the gas-phase dissociation ReO2(NMe2)⁺ → ReO(NMe2) + O⁺ was studied in ωB97M-V//ωB97X-D3(BJ) (remark: not checked against measurements), where its ΔE of dissociation at 0 K equals 12.43 eV.

the gas-phase dissociation ZnMe(CH2tBu)⁺ → ZnMe⁺ + CH2tBu was studied in ωB97M-V//ωB97X-D3(BJ) (remark: not checked against measurements), where its ΔE of dissociation at 0 K equals 1.97 eV.

Within ωB97M-V//ωB97X-D3(BJ), the gas-phase dissociation HfCl3(NHMe)⁻ → HfCl3 + NHMe⁻ (remark: not checked against measurements) is found to have a ΔE of dissociation at 0 K of 4.67 eV.

Within ωB97M-V//ωB97X-D3(BJ), the gas-phase dissociation AlCl3(PMe3)⁺ → AlCl3 + PMe3⁺ (remark: not checked against measurements) is found to have a ΔE of dissociation at 0 K of 0.22 eV.

Within ωB97M-V//ωB97X-D3(BJ), the gas-phase dissociation RuCpEt(CO)2⁺ → RuCpEt(CO) + CO⁺ (remark: not checked against measurements) is found to have a ΔE of dissociation at 0 K of 7.98 eV.

the gas-phase reaction TiH3Cl⁻ → TiH2Cl⁻ + H was studied in ωB97M-V//ωB97X-D3(BJ) (remark: not checked against measurements), where its ΔE of dissociation at 0 K equals 2.71 eV.

the gas-phase reaction ReOF3⁻ → ReOF2 + F⁻ was studied in ωB97M-V//ωB97X-D3(BJ) (remark: not checked against measurements), where its ΔE of dissociation at 0 K equals 3.72 eV.

Within ωB97M-V//ωB97X-D3(BJ), the gas-phase reaction ReOF⁻ → ReF + O⁻ (remark: not checked against measurements; a ground state's spin is unsure) is found to have a ΔE of dissociation at 0 K of 7.21 eV.

Within ωB97M-V//ωB97X-D3(BJ), the gas-phase reaction C2F5⁻ → CF3CF⁻ + F (parent molecule: pentafluoroethyl radical) (remark: not checked against measurements) is found to have a ΔE of dissociation at 0 K of 4.86 eV.

gas-phase N2 elimination from W(N2)⁺ leaving bare W⁺ was studied in ωB97M-V//ωB97X-D3(BJ) (remark: not checked against measurements; includes a large, rough spin-orbit shift), where its ΔE of dissociation at 0 K equals 1.21 eV.

the gas-phase dissociation tBu-dad⁻ → (CH3)3CNCHCHNC(CH2)(CH3)2⁻ (rearranged) + H (parent molecule: 1,4-di-tert-butyl-1,4-diazabutadiene) was studied in ωB97M-V//ωB97X-D3(BJ) (remark: not checked against measurements), where its ΔE of dissociation at 0 K equals 2.65 eV.

Within ωB97M-V//ωB97X-D3(BJ), the gas-phase dissociation GaMeBr⁺ → GaMe + Br⁺ (remark: not checked against measurements) is found to have a ΔE of dissociation at 0 K of 7.10 eV.

the gas-phase dissociation pyridazine⁺ → C4H3N2⁺ (SMILES [c]1ccnnc1) + H was studied in ωB97M-V//ωB97X-D3(BJ) (remark: not checked against measurements; spin-contaminated), where its ΔE of dissociation at 0 K equals 4.68 eV.

the gas-phase reaction ClF5⁻ → ClF4⁻ + F was studied in ωB97M-V//ωB97X-D3(BJ) (remark: not checked against measurements), where its ΔE of dissociation at 0 K equals 0.50 eV.

Within ωB97M-V//ωB97X-D3(BJ), the gas-phase dissociation IrCp(CO)(NH3)⁺ → IrCp(NH3)⁺ + CO (remark: not checked against measurements; far from the other functionals) is found to have a ΔE of dissociation at 0 K of 2.31 eV.

bond cleavage in isolated ZnH(SiH3)⁻ giving ZnH⁻ + SiH3 was studied in ωB97M-V//ωB97X-D3(BJ) (remark: not checked against measurements), where its ΔE of dissociation at 0 K equals 2.19 eV.